Simulation summary

crystal, space group, case, functional, lattice thermal conductivity [W/(m K)], isotopically pure lattice thermal conductivity [W/(m K)], lattice thermal conductivity in 100 nm grains [W/(m K)], lattice thermal diffusivity [mm²/s], isochoric heat capacity [MJ/(m³ K)], heat capacity weighted anharmonic linewidth percent of frequency, expt.
MgPdF6, R-3, at 600 K, r²SCAN, 4.8, 4.8, 4.0, 1.5, 3.24, 4.3, -
ZnSiAsP, Cc, at 600 K, r²SCAN, 10, 10, 4.3, 5.1, 1.98, 1.6, -
SrHg2O2Cl2, P21/c, at 600 K, r²SCAN, 0.64, 0.64, 0.58, 0.33, 1.95, 7.4, -
bunsenite (nickel oxide), -, at 300 K, r2SCAN+U, 42, 44, 18, 11, 3.66, 1.3, "thermal conductivity = 20 W/(m K) (ceramic, 300 K, 11.5% porosity)"